Relaxed structures from a DFT study of these cases:
- a 2-atom Zn cluster on Mo(110)
- a single Zn adatom on Mo(110)
- a 3-atom Zn cluster on Mo(110)
- a 4-atom Zn cluster on Mo(110)
- a 5-atom Zn cluster on Mo(110)
- a 6-atom Zn cluster on Mo(110)

They can include metastable forms and reference structures, such as a clean host or a free molecule. Learned potentials proposed many of the starting structures, and made any amorphous part.

A slab (Mo96Zn6), relaxed in r2SCAN+rVV10 with the first 48 atoms held:
102
Lattice="10.8887 -7.6995 0 7.2591 10.266 0 0 0 25.2" pbc="T T F"
Mo 7.259 -5.133 2
Mo 9.981 -5.133 2
Mo 3.63 -2.566 2
Mo 6.352 -2.566 2
Mo 9.074 -2.566 2
Mo 11.796 -2.566 2
Mo 0 0 2
Mo 2.722 0 2
Mo 5.444 0 2
Mo 8.166 0 2
Mo 10.889 0 2
Mo 13.611 0 2
Mo 1.815 2.566 2
Mo 4.537 2.566 2
Mo 7.259 2.566 2
Mo 9.981 2.566 2
Mo 12.704 2.566 2
Mo 15.426 2.566 2
Mo 3.63 5.133 2
Mo 6.352 5.133 2
Mo 9.074 5.133 2
Mo 11.796 5.133 2
Mo 5.444 7.7 2
Mo 8.166 7.7 2
Mo 9.074 -6.416 4.223
Mo 5.444 -3.85 4.223
Mo 8.166 -3.85 4.223
Mo 10.889 -3.85 4.223
Mo 1.815 -1.283 4.223
Mo 4.537 -1.283 4.223
Mo 7.259 -1.283 4.223
Mo 9.981 -1.283 4.223
Mo 12.704 -1.283 4.223
Mo 0.907 1.283 4.223
Mo 3.63 1.283 4.223
Mo 6.352 1.283 4.223
Mo 9.074 1.283 4.223
Mo 11.796 1.283 4.223
Mo 14.518 1.283 4.223
Mo 2.722 3.85 4.223
Mo 5.444 3.85 4.223
Mo 8.166 3.85 4.223
Mo 10.889 3.85 4.223
Mo 13.611 3.85 4.223
Mo 4.537 6.416 4.223
Mo 7.259 6.416 4.223
Mo 9.981 6.416 4.223
Mo 6.352 8.983 4.223
Mo 3.627 -2.562 6.44
Mo 6.345 -2.555 6.435
Mo 9.082 -2.557 6.44
Mo 8.175 0.009 6.442
Mo 10.902 0.004 6.437
Mo 7.246 2.562 6.437
Mo 9.973 2.557 6.442
Mo 3.63 5.133 6.448
Mo 9.066 5.123 6.44
Mo 11.803 5.122 6.435
Mo 14.521 5.128 6.44
Mo 9.988 -5.14 6.451
Mo 12.694 -5.135 6.456
Mo 11.799 -2.573 6.455
Mo 0 0 6.469
Mo 2.724 -0.004 6.476
Mo 5.45 0.003 6.453
Mo 13.618 0.001 6.452
Mo 4.529 2.565 6.452
Mo 12.698 2.563 6.453
Mo 15.423 2.571 6.476
Mo 6.348 5.139 6.455
Mo 5.454 7.702 6.456
Mo 8.16 7.706 6.451
Mo 5.444 -3.85 8.541
Mo 11.778 -6.409 8.591
Mo 8.177 -3.862 8.569
Mo 10.892 -3.835 8.637
Mo 13.607 -3.846 8.585
Mo 10.038 -1.266 8.601
Mo 12.717 -1.296 8.603
Mo 7.306 -1.204 8.623
Mo 11.814 1.249 8.584
Mo 3.627 1.294 8.605
Mo 6.334 1.317 8.584
Mo 9.074 1.283 8.578
Mo 14.521 1.272 8.605
Mo 8.109 3.833 8.601
Mo 10.842 3.77 8.623
Mo 5.431 3.863 8.603
Mo 4.541 6.412 8.586
Mo 7.256 6.401 8.637
Mo 9.97 6.429 8.569
Mo 6.369 8.976 8.591
Mo 1.849 -1.276 8.654
Mo 4.589 -1.221 8.664
Mo 13.559 3.787 8.664
Mo 16.298 3.842 8.654
Zn 7.233 -5.038 10.646
Zn 6.265 -2.504 10.65
Zn 8.883 -2.501 10.616
Zn 9.265 5.067 10.616
Zn 11.883 5.071 10.65
Zn 10.914 7.605 10.646

A slab (Mo96Zn6), relaxed in r2SCAN+rVV10 with the first 48 atoms held:
102
Lattice="10.8887 -7.6995 0 7.2591 10.266 0 0 0 25.2" pbc="T T F"
Mo 7.259 -5.133 2
Mo 9.981 -5.133 2
Mo 3.63 -2.566 2
Mo 6.352 -2.566 2
Mo 9.074 -2.566 2
Mo 11.796 -2.566 2
Mo 0 0 2
Mo 2.722 0 2
Mo 5.444 0 2
Mo 8.166 0 2
Mo 10.889 0 2
Mo 13.611 0 2
Mo 1.815 2.566 2
Mo 4.537 2.566 2
Mo 7.259 2.566 2
Mo 9.981 2.566 2
Mo 12.704 2.566 2
Mo 15.426 2.566 2
Mo 3.63 5.133 2
Mo 6.352 5.133 2
Mo 9.074 5.133 2
Mo 11.796 5.133 2
Mo 5.444 7.7 2
Mo 8.166 7.7 2
Mo 9.074 -6.416 4.223
Mo 5.444 -3.85 4.223
Mo 8.166 -3.85 4.223
Mo 10.889 -3.85 4.223
Mo 1.815 -1.283 4.223
Mo 4.537 -1.283 4.223
Mo 7.259 -1.283 4.223
Mo 9.981 -1.283 4.223
Mo 12.704 -1.283 4.223
Mo 0.907 1.283 4.223
Mo 3.63 1.283 4.223
Mo 6.352 1.283 4.223
Mo 9.074 1.283 4.223
Mo 11.796 1.283 4.223
Mo 14.518 1.283 4.223
Mo 2.722 3.85 4.223
Mo 5.444 3.85 4.223
Mo 8.166 3.85 4.223
Mo 10.889 3.85 4.223
Mo 13.611 3.85 4.223
Mo 4.537 6.416 4.223
Mo 7.259 6.416 4.223
Mo 9.981 6.416 4.223
Mo 6.352 8.983 4.223
Mo 7.269 -5.14 6.444
Mo 3.63 -2.567 6.434
Mo 6.364 -2.569 6.435
Mo 9.08 -2.554 6.449
Mo 5.447 0.005 6.447
Mo 8.173 0.01 6.444
Mo 7.253 2.57 6.424
Mo 9.974 2.557 6.443
Mo 12.694 2.557 6.449
Mo 3.632 5.132 6.449
Mo 9.07 5.129 6.447
Mo 11.802 5.122 6.435
Mo 10.881 -7.694 6.468
Mo 9.977 -5.131 6.466
Mo 11.8 -2.573 6.452
Mo 2.712 0.003 6.46
Mo 10.899 -0.007 6.455
Mo 13.618 -0.002 6.452
Mo 1.814 2.558 6.457
Mo 4.53 2.566 6.456
Mo 15.422 2.569 6.466
Mo 6.35 5.14 6.456
Mo 5.452 7.704 6.457
Mo 8.161 7.708 6.46
Mo 5.442 -3.849 8.536
Mo 10.904 -3.852 8.596
Mo 8.21 -3.772 8.64
Mo 1.799 -1.272 8.638
Mo 4.514 -1.277 8.592
Mo 10.025 -1.292 8.592
Mo 12.716 -1.292 8.598
Mo 7.315 -1.209 8.624
Mo 11.819 1.245 8.592
Mo 0.908 1.277 8.592
Mo 3.645 1.284 8.649
Mo 6.357 1.337 8.595
Mo 9.082 1.278 8.577
Mo 14.525 1.27 8.596
Mo 8.118 3.827 8.595
Mo 10.838 3.772 8.623
Mo 13.552 3.783 8.639
Mo 2.724 3.851 8.585
Mo 5.429 3.861 8.605
Mo 4.537 6.414 8.585
Mo 7.264 6.402 8.649
Mo 9.968 6.436 8.592
Mo 6.358 8.985 8.593
Mo 9.021 -6.379 8.666
Zn 7.241 -5.121 10.62
Zn 6.436 -2.629 10.647
Zn 5.571 -0.156 10.623
Zn 9.263 5.066 10.624
Zn 11.883 5.075 10.647
Zn 3.742 -2.646 10.669

A slab (Mo96Zn6), relaxed in r2SCAN+rVV10 with the first 48 atoms held:
102
Lattice="10.8887 -7.6995 0 7.2591 10.266 0 0 0 25.2" pbc="T T F"
Mo 7.259 -5.133 2
Mo 9.981 -5.133 2
Mo 3.63 -2.566 2
Mo 6.352 -2.566 2
Mo 9.074 -2.566 2
Mo 11.796 -2.566 2
Mo 0 0 2
Mo 2.722 0 2
Mo 5.444 0 2
Mo 8.166 0 2
Mo 10.889 0 2
Mo 13.611 0 2
Mo 1.815 2.566 2
Mo 4.537 2.566 2
Mo 7.259 2.566 2
Mo 9.981 2.566 2
Mo 12.704 2.566 2
Mo 15.426 2.566 2
Mo 3.63 5.133 2
Mo 6.352 5.133 2
Mo 9.074 5.133 2
Mo 11.796 5.133 2
Mo 5.444 7.7 2
Mo 8.166 7.7 2
Mo 9.074 -6.416 4.223
Mo 5.444 -3.85 4.223
Mo 8.166 -3.85 4.223
Mo 10.889 -3.85 4.223
Mo 1.815 -1.283 4.223
Mo 4.537 -1.283 4.223
Mo 7.259 -1.283 4.223
Mo 9.981 -1.283 4.223
Mo 12.704 -1.283 4.223
Mo 0.907 1.283 4.223
Mo 3.63 1.283 4.223
Mo 6.352 1.283 4.223
Mo 9.074 1.283 4.223
Mo 11.796 1.283 4.223
Mo 14.518 1.283 4.223
Mo 2.722 3.85 4.223
Mo 5.444 3.85 4.223
Mo 8.166 3.85 4.223
Mo 10.889 3.85 4.223
Mo 13.611 3.85 4.223
Mo 4.537 6.416 4.223
Mo 7.259 6.416 4.223
Mo 9.981 6.416 4.223
Mo 6.352 8.983 4.223
Mo 9.979 -5.146 6.434
Mo 6.344 -2.577 6.444
Mo 9.061 -2.565 6.43
Mo 10.897 0.013 6.438
Mo 13.62 -0.003 6.44
Mo 9.981 2.582 6.433
Mo 12.712 2.579 6.423
Mo 15.425 2.551 6.434
Mo 9.068 5.134 6.45
Mo 14.509 5.117 6.43
Mo 5.445 7.693 6.449
Mo 8.168 7.704 6.45
Mo 3.628 -2.559 6.454
Mo 11.799 -2.565 6.452
Mo 14.509 -2.567 6.475
Mo 0.007 0.001 6.455
Mo 2.721 0.011 6.459
Mo 5.453 -0.001 6.469
Mo 8.158 0.004 6.459
Mo 1.821 2.568 6.457
Mo 4.54 2.563 6.476
Mo 7.264 2.557 6.469
Mo 6.348 5.126 6.455
Mo 11.789 5.139 6.453
Mo 9.974 -1.292 8.532
Mo 11.847 1.349 8.533
Mo 11.78 -6.411 8.646
Mo 8.09 -3.95 8.565
Mo 10.908 -3.838 8.593
Mo 1.814 -1.273 8.581
Mo 4.532 -1.279 8.598
Mo 3.629 1.299 8.588
Mo 14.544 1.276 8.582
Mo 5.447 3.842 8.59
Mo 13.602 3.846 8.563
Mo 16.332 3.794 8.599
Mo 8.161 3.854 8.594
Mo 10.872 3.874 8.59
Mo 4.54 6.414 8.604
Mo 7.261 6.416 8.578
Mo 9.976 6.417 8.591
Mo 12.666 6.425 8.599
Mo 6.36 8.975 8.599
Mo 13.599 -3.816 8.656
Mo 7.229 -1.343 8.668
Mo 12.734 -1.225 8.687
Mo 6.407 1.246 8.672
Mo 9.122 1.335 8.67
Zn 9.86 -4.987 10.627
Zn 10.976 0.122 10.615
Zn 8.808 -2.623 10.652
Zn 11.572 -2.489 10.713
Zn 8.287 -0.071 10.697
Zn 9.941 -1.254 12.369

A slab (Mo96Zn6), relaxed in r2SCAN+rVV10 with the first 48 atoms held:
102
Lattice="10.8887 -7.6995 0 7.2591 10.266 0 0 0 25.2" pbc="T T F"
Mo 7.259 -5.133 2
Mo 9.981 -5.133 2
Mo 3.63 -2.566 2
Mo 6.352 -2.566 2
Mo 9.074 -2.566 2
Mo 11.796 -2.566 2
Mo 0 0 2
Mo 2.722 0 2
Mo 5.444 0 2
Mo 8.166 0 2
Mo 10.889 0 2
Mo 13.611 0 2
Mo 1.815 2.566 2
Mo 4.537 2.566 2
Mo 7.259 2.566 2
Mo 9.981 2.566 2
Mo 12.704 2.566 2
Mo 15.426 2.566 2
Mo 3.63 5.133 2
Mo 6.352 5.133 2
Mo 9.074 5.133 2
Mo 11.796 5.133 2
Mo 5.444 7.7 2
Mo 8.166 7.7 2
Mo 9.074 -6.416 4.223
Mo 5.444 -3.85 4.223
Mo 8.166 -3.85 4.223
Mo 10.889 -3.85 4.223
Mo 1.815 -1.283 4.223
Mo 4.537 -1.283 4.223
Mo 7.259 -1.283 4.223
Mo 9.981 -1.283 4.223
Mo 12.704 -1.283 4.223
Mo 0.907 1.283 4.223
Mo 3.63 1.283 4.223
Mo 6.352 1.283 4.223
Mo 9.074 1.283 4.223
Mo 11.796 1.283 4.223
Mo 14.518 1.283 4.223
Mo 2.722 3.85 4.223
Mo 5.444 3.85 4.223
Mo 8.166 3.85 4.223
Mo 10.889 3.85 4.223
Mo 13.611 3.85 4.223
Mo 4.537 6.416 4.223
Mo 7.259 6.416 4.223
Mo 9.981 6.416 4.223
Mo 6.352 8.983 4.223
Mo 6.339 -2.579 6.421
Mo 9.073 -2.583 6.436
Mo 0.004 0 6.449
Mo 5.432 0 6.435
Mo 8.16 -0.005 6.437
Mo 9.99 2.571 6.441
Mo 12.716 2.571 6.441
Mo 15.437 2.569 6.433
Mo 9.068 5.146 6.437
Mo 11.802 5.148 6.42
Mo 5.447 7.69 6.45
Mo 7.264 -5.137 6.454
Mo 9.99 -5.132 6.451
Mo 3.622 -2.561 6.45
Mo 11.789 -2.562 6.464
Mo 2.722 0.004 6.451
Mo 10.89 -0.004 6.451
Mo 13.602 0 6.468
Mo 1.823 2.57 6.453
Mo 4.549 2.568 6.472
Mo 7.253 2.572 6.463
Mo 3.635 5.13 6.481
Mo 6.347 5.129 6.48
Mo 8.158 7.698 6.451
Mo 7.203 -1.356 8.53
Mo 9.091 1.279 8.535
Mo 10.936 3.936 8.528
Mo 8.184 -3.868 8.592
Mo 10.889 -3.872 8.59
Mo 4.515 -1.273 8.592
Mo 12.621 -1.329 8.643
Mo 0.913 1.282 8.583
Mo 3.625 1.285 8.596
Mo 14.565 1.316 8.575
Mo 2.737 3.842 8.598
Mo 16.336 3.842 8.576
Mo 13.626 3.854 8.603
Mo 7.238 6.421 8.598
Mo 9.969 6.439 8.597
Mo 12.696 6.417 8.554
Mo 6.361 8.973 8.591
Mo 9.07 8.981 8.587
Mo 9.915 -1.343 8.652
Mo 15.396 -1.276 8.651
Mo 6.327 1.214 8.674
Mo 11.827 1.395 8.699
Mo 5.494 3.815 8.674
Mo 8.22 3.902 8.671
Zn 8.123 -0.164 10.61
Zn 13.461 0.137 10.606
Zn 10.069 2.713 10.611
Zn 10.783 0.075 10.709
Zn 7.424 2.45 10.697
Zn 9.099 1.266 12.36

A slab (Mo96Zn6), relaxed in RPBE with the first 48 atoms held:
102
Lattice="10.9981 -7.7769 0 7.3321 10.3691 0 0 0 25.4533" pbc="T T F"
Mo 7.332 -5.185 2.02
Mo 10.081 -5.185 2.02
Mo 3.667 -2.592 2.02
Mo 6.416 -2.592 2.02
Mo 9.165 -2.592 2.02
Mo 11.915 -2.592 2.02
Mo 0 0 2.02
Mo 2.749 0 2.02
Mo 5.499 0 2.02
Mo 8.248 0 2.02
Mo 10.998 0 2.02
Mo 13.748 0 2.02
Mo 1.833 2.592 2.02
Mo 4.583 2.592 2.02
Mo 7.332 2.592 2.02
Mo 10.081 2.592 2.02
Mo 12.832 2.592 2.02
Mo 15.581 2.592 2.02
Mo 3.667 5.185 2.02
Mo 6.416 5.185 2.02
Mo 9.165 5.185 2.02
Mo 11.915 5.185 2.02
Mo 5.499 7.777 2.02
Mo 8.248 7.777 2.02
Mo 9.165 -6.481 4.265
Mo 5.499 -3.889 4.265
Mo 8.248 -3.889 4.265
Mo 10.998 -3.889 4.265
Mo 1.833 -1.296 4.265
Mo 4.583 -1.296 4.265
Mo 7.332 -1.296 4.265
Mo 10.081 -1.296 4.265
Mo 12.832 -1.296 4.265
Mo 0.916 1.296 4.265
Mo 3.667 1.296 4.265
Mo 6.416 1.296 4.265
Mo 9.165 1.296 4.265
Mo 11.915 1.296 4.265
Mo 14.664 1.296 4.265
Mo 2.749 3.889 4.265
Mo 5.499 3.889 4.265
Mo 8.248 3.889 4.265
Mo 10.998 3.889 4.265
Mo 13.748 3.889 4.265
Mo 4.583 6.48 4.265
Mo 7.332 6.48 4.265
Mo 10.081 6.48 4.265
Mo 6.416 9.073 4.265
Mo 10.992 -7.773 6.53
Mo 7.342 -5.192 6.512
Mo 10.08 -5.182 6.527
Mo 3.669 -2.595 6.504
Mo 6.427 -2.596 6.502
Mo 9.167 -2.58 6.518
Mo 11.917 -2.599 6.518
Mo 2.74 0.001 6.524
Mo 5.502 0.005 6.512
Mo 8.255 0.01 6.509
Mo 11.007 -0.006 6.522
Mo 13.755 0 6.519
Mo 1.833 2.583 6.521
Mo 4.575 2.592 6.518
Mo 7.327 2.596 6.486
Mo 10.074 2.583 6.509
Mo 12.821 2.586 6.518
Mo 15.578 2.593 6.527
Mo 3.667 5.184 6.513
Mo 6.413 5.192 6.519
Mo 9.162 5.18 6.512
Mo 11.922 5.175 6.502
Mo 5.508 7.78 6.521
Mo 8.244 7.785 6.524
Mo 5.499 -3.889 8.633
Mo 9.136 -6.46 8.736
Mo 11.014 -3.89 8.672
Mo 8.289 -3.824 8.719
Mo 1.818 -1.286 8.712
Mo 4.561 -1.29 8.677
Mo 10.118 -1.304 8.669
Mo 12.843 -1.305 8.674
Mo 7.378 -1.232 8.703
Mo 0.918 1.292 8.671
Mo 3.678 1.3 8.721
Mo 6.418 1.342 8.669
Mo 9.17 1.293 8.655
Mo 11.934 1.265 8.669
Mo 14.671 1.281 8.672
Mo 10.953 3.824 8.703
Mo 13.7 3.828 8.718
Mo 2.752 3.89 8.663
Mo 5.483 3.9 8.677
Mo 8.206 3.87 8.669
Mo 4.582 6.478 8.663
Mo 7.333 6.468 8.72
Mo 10.069 6.498 8.677
Mo 6.42 9.073 8.671
Zn 7.477 -5.287 10.793
Zn 3.764 -2.661 10.824
Zn 6.607 -2.705 10.814
Zn 5.638 -0.146 10.779
Zn 12.085 5.041 10.814
Zn 9.349 5.102 10.779

A slab (Mo96Zn6), relaxed in PBEsol with the first 48 atoms held:
102
Lattice="10.8412 -7.6659 0 7.2275 10.2212 0 0 0 25.0901" pbc="T T F"
Mo 7.227 -5.111 1.991
Mo 9.938 -5.111 1.991
Mo 3.614 -2.555 1.991
Mo 6.324 -2.555 1.991
Mo 9.034 -2.555 1.991
Mo 11.745 -2.555 1.991
Mo 0 0 1.991
Mo 2.71 0 1.991
Mo 5.42 0 1.991
Mo 8.13 0 1.991
Mo 10.841 0 1.991
Mo 13.552 0 1.991
Mo 1.807 2.555 1.991
Mo 4.517 2.555 1.991
Mo 7.227 2.555 1.991
Mo 9.937 2.555 1.991
Mo 12.649 2.555 1.991
Mo 15.359 2.555 1.991
Mo 3.614 5.111 1.991
Mo 6.324 5.111 1.991
Mo 9.035 5.111 1.991
Mo 11.745 5.111 1.991
Mo 5.42 7.666 1.991
Mo 8.13 7.666 1.991
Mo 9.034 -6.388 4.205
Mo 5.42 -3.833 4.205
Mo 8.13 -3.833 4.205
Mo 10.841 -3.833 4.205
Mo 1.807 -1.277 4.205
Mo 4.517 -1.277 4.205
Mo 7.227 -1.278 4.205
Mo 9.938 -1.278 4.205
Mo 12.649 -1.277 4.205
Mo 0.903 1.277 4.205
Mo 3.614 1.277 4.205
Mo 6.324 1.277 4.205
Mo 9.034 1.277 4.205
Mo 11.745 1.277 4.205
Mo 14.455 1.277 4.205
Mo 2.71 3.833 4.205
Mo 5.42 3.833 4.205
Mo 8.13 3.833 4.205
Mo 10.841 3.833 4.205
Mo 13.552 3.833 4.205
Mo 4.517 6.388 4.205
Mo 7.227 6.388 4.205
Mo 9.938 6.388 4.205
Mo 6.324 8.944 4.205
Mo 10.835 -7.661 6.435
Mo 7.238 -5.118 6.417
Mo 9.935 -5.109 6.433
Mo 3.617 -2.558 6.403
Mo 6.338 -2.557 6.403
Mo 11.747 -2.562 6.421
Mo 9.039 -2.543 6.418
Mo 2.7 0.002 6.429
Mo 5.423 0.005 6.415
Mo 8.138 0.011 6.412
Mo 10.85 -0.006 6.424
Mo 13.559 0 6.421
Mo 1.806 2.546 6.425
Mo 9.93 2.545 6.412
Mo 12.639 2.547 6.418
Mo 4.509 2.555 6.423
Mo 7.222 2.559 6.39
Mo 15.356 2.557 6.433
Mo 3.615 5.11 6.416
Mo 6.321 5.118 6.423
Mo 9.03 5.106 6.415
Mo 11.751 5.098 6.403
Mo 5.429 7.67 6.425
Mo 8.126 7.675 6.429
Mo 5.425 -3.836 8.494
Mo 4.494 -1.273 8.544
Mo 9.975 -1.286 8.547
Mo 12.66 -1.286 8.548
Mo 11.764 1.245 8.547
Mo 0.906 1.273 8.549
Mo 6.328 1.327 8.548
Mo 9.041 1.273 8.535
Mo 2.713 3.833 8.54
Mo 8.085 3.812 8.547
Mo 4.518 6.386 8.54
Mo 9.926 6.409 8.545
Mo 6.329 8.943 8.549
Mo 8.994 -6.359 8.616
Mo 8.173 -3.765 8.596
Mo 10.856 -3.834 8.552
Mo 1.792 -1.268 8.595
Mo 7.278 -1.211 8.574
Mo 3.626 1.278 8.601
Mo 14.461 1.264 8.552
Mo 5.404 3.844 8.558
Mo 10.795 3.763 8.574
Mo 13.502 3.771 8.596
Mo 7.231 6.377 8.601
Zn 7.262 -5.135 10.592
Zn 3.736 -2.642 10.627
Zn 6.441 -2.64 10.613
Zn 5.558 -0.161 10.582
Zn 9.232 5.035 10.582
Zn 11.864 5.029 10.613

A slab (Mo96Zn6), relaxed in RPBE with the first 48 atoms held:
102
Lattice="10.9981 -7.7769 0 7.3321 10.3691 0 0 0 25.4533" pbc="T T F"
Mo 7.332 -5.185 2.02
Mo 10.081 -5.185 2.02
Mo 3.667 -2.592 2.02
Mo 6.416 -2.592 2.02
Mo 9.165 -2.592 2.02
Mo 11.915 -2.592 2.02
Mo 0 0 2.02
Mo 2.749 0 2.02
Mo 5.499 0 2.02
Mo 8.248 0 2.02
Mo 10.998 0 2.02
Mo 13.748 0 2.02
Mo 1.833 2.592 2.02
Mo 4.583 2.592 2.02
Mo 7.332 2.592 2.02
Mo 10.081 2.592 2.02
Mo 12.832 2.592 2.02
Mo 15.581 2.592 2.02
Mo 3.667 5.185 2.02
Mo 6.416 5.185 2.02
Mo 9.165 5.185 2.02
Mo 11.915 5.185 2.02
Mo 5.499 7.777 2.02
Mo 8.248 7.777 2.02
Mo 9.165 -6.481 4.265
Mo 5.499 -3.889 4.265
Mo 8.248 -3.889 4.265
Mo 10.998 -3.889 4.265
Mo 1.833 -1.296 4.265
Mo 4.583 -1.296 4.265
Mo 7.332 -1.296 4.265
Mo 10.081 -1.296 4.265
Mo 12.832 -1.296 4.265
Mo 0.916 1.296 4.265
Mo 3.667 1.296 4.265
Mo 6.416 1.296 4.265
Mo 9.165 1.296 4.265
Mo 11.915 1.296 4.265
Mo 14.664 1.296 4.265
Mo 2.749 3.889 4.265
Mo 5.499 3.889 4.265
Mo 8.248 3.889 4.265
Mo 10.998 3.889 4.265
Mo 13.748 3.889 4.265
Mo 4.583 6.48 4.265
Mo 7.332 6.48 4.265
Mo 10.081 6.48 4.265
Mo 6.416 9.073 4.265
Mo 10.079 -5.196 6.498
Mo 3.667 -2.584 6.52
Mo 6.412 -2.604 6.511
Mo 9.153 -2.591 6.498
Mo 11.911 -2.587 6.522
Mo 14.651 -2.591 6.54
Mo 0.009 0.001 6.519
Mo 2.749 0.012 6.524
Mo 5.511 -0.003 6.535
Mo 8.245 0.001 6.527
Mo 11.005 0.013 6.506
Mo 13.756 -0.002 6.502
Mo 1.836 2.597 6.524
Mo 4.585 2.589 6.539
Mo 7.339 2.582 6.533
Mo 10.081 2.608 6.497
Mo 12.839 2.607 6.486
Mo 15.578 2.576 6.496
Mo 6.411 5.176 6.521
Mo 9.159 5.185 6.516
Mo 11.908 5.192 6.518
Mo 14.657 5.169 6.496
Mo 5.5 7.769 6.515
Mo 8.25 7.781 6.516
Mo 10.074 -1.305 8.636
Mo 11.957 1.349 8.611
Mo 13.739 3.887 8.637
Mo 11.899 -6.481 8.724
Mo 8.188 -3.976 8.654
Mo 11.01 -3.88 8.687
Mo 13.735 -3.857 8.729
Mo 1.83 -1.289 8.659
Mo 4.578 -1.294 8.677
Mo 3.663 1.311 8.663
Mo 6.465 1.262 8.744
Mo 9.206 1.339 8.748
Mo 14.684 1.288 8.657
Mo 16.497 3.836 8.669
Mo 5.5 3.883 8.664
Mo 8.242 3.892 8.673
Mo 10.982 3.907 8.668
Mo 4.582 6.479 8.682
Mo 7.333 6.478 8.656
Mo 10.08 6.48 8.671
Mo 12.801 6.491 8.677
Mo 6.421 9.063 8.677
Mo 7.309 -1.348 8.751
Mo 12.854 -1.245 8.762
Zn 9.975 -5.092 10.783
Zn 8.819 -2.622 10.824
Zn 11.073 0.167 10.776
Zn 11.753 -2.54 10.869
Zn 8.242 0.024 10.863
Zn 10.019 -1.237 12.663

A slab (Mo96Zn6), relaxed in PBEsol with the first 48 atoms held:
102
Lattice="10.8412 -7.6659 0 7.2275 10.2212 0 0 0 25.0901" pbc="T T F"
Mo 7.227 -5.111 1.991
Mo 9.938 -5.111 1.991
Mo 3.614 -2.555 1.991
Mo 6.324 -2.555 1.991
Mo 9.034 -2.555 1.991
Mo 11.745 -2.555 1.991
Mo 0 0 1.991
Mo 2.71 0 1.991
Mo 5.42 0 1.991
Mo 8.13 0 1.991
Mo 10.841 0 1.991
Mo 13.552 0 1.991
Mo 1.807 2.555 1.991
Mo 4.517 2.555 1.991
Mo 7.227 2.555 1.991
Mo 9.937 2.555 1.991
Mo 12.649 2.555 1.991
Mo 15.359 2.555 1.991
Mo 3.614 5.111 1.991
Mo 6.324 5.111 1.991
Mo 9.035 5.111 1.991
Mo 11.745 5.111 1.991
Mo 5.42 7.666 1.991
Mo 8.13 7.666 1.991
Mo 9.034 -6.388 4.205
Mo 5.42 -3.833 4.205
Mo 8.13 -3.833 4.205
Mo 10.841 -3.833 4.205
Mo 1.807 -1.277 4.205
Mo 4.517 -1.277 4.205
Mo 7.227 -1.278 4.205
Mo 9.938 -1.278 4.205
Mo 12.649 -1.277 4.205
Mo 0.903 1.277 4.205
Mo 3.614 1.277 4.205
Mo 6.324 1.277 4.205
Mo 9.034 1.277 4.205
Mo 11.745 1.277 4.205
Mo 14.455 1.277 4.205
Mo 2.71 3.833 4.205
Mo 5.42 3.833 4.205
Mo 8.13 3.833 4.205
Mo 10.841 3.833 4.205
Mo 13.552 3.833 4.205
Mo 4.517 6.388 4.205
Mo 7.227 6.388 4.205
Mo 9.938 6.388 4.205
Mo 6.324 8.944 4.205
Mo 9.936 -5.123 6.402
Mo 6.319 -2.564 6.415
Mo 9.02 -2.556 6.398
Mo 14.445 -2.557 6.442
Mo 3.614 -2.546 6.423
Mo 11.745 -2.549 6.424
Mo 0.01 0.002 6.423
Mo 2.71 0.011 6.427
Mo 5.429 0.001 6.438
Mo 8.126 0.002 6.433
Mo 10.849 0.013 6.408
Mo 13.56 -0.004 6.409
Mo 7.231 2.546 6.437
Mo 15.356 2.54 6.403
Mo 1.813 2.559 6.427
Mo 4.52 2.553 6.441
Mo 9.936 2.569 6.403
Mo 12.656 2.569 6.389
Mo 6.319 5.103 6.423
Mo 9.028 5.11 6.42
Mo 11.738 5.118 6.423
Mo 14.446 5.093 6.397
Mo 5.422 7.659 6.419
Mo 8.133 7.67 6.418
Mo 8.063 -3.928 8.521
Mo 10.858 -3.828 8.546
Mo 1.804 -1.271 8.537
Mo 9.926 -1.286 8.498
Mo 3.61 1.291 8.542
Mo 11.794 1.34 8.488
Mo 14.478 1.269 8.537
Mo 5.421 3.826 8.542
Mo 13.541 3.831 8.52
Mo 16.263 3.777 8.55
Mo 10.826 3.855 8.546
Mo 7.227 6.385 8.533
Mo 9.935 6.39 8.548
Mo 11.728 -6.386 8.603
Mo 13.54 -3.802 8.61
Mo 4.51 -1.276 8.555
Mo 7.194 -1.333 8.622
Mo 12.675 -1.228 8.637
Mo 6.374 1.242 8.623
Mo 9.078 1.327 8.62
Mo 8.126 3.839 8.551
Mo 4.519 6.386 8.56
Mo 12.612 6.395 8.555
Mo 6.331 8.933 8.554
Zn 9.804 -4.965 10.583
Zn 8.714 -2.601 10.621
Zn 10.924 0.132 10.572
Zn 11.523 -2.488 10.668
Zn 8.215 -0.041 10.658
Zn 9.889 -1.252 12.331
